Computed values

According to RPBE at r2SCAN's lattice, interstitial C next to interstitial F in diamond cubic Si (Fd-3m) (charge -1, Cs symmetry, local vibrational mode: the 3rd highest of 3 found about its light atoms, mainly a stretch of Si-F) (remark: further local modes may be missing) has an ω_harm (64-site cell, 1 k-point) of 646 cm-1.
According to DFT (PBEsol), Al on Ir's site paired with one Ir vacancy in IrAl (Pm-3m) (remark: the same calculation in r2SCAN missed its lab check on diffusion in compounds; pairs of vacancies form at almost no cost in this crystal) has a defect formation energy (effective), E_f^eff, for the on-stoichiometry crystal at 300 °C of 2.98 eV.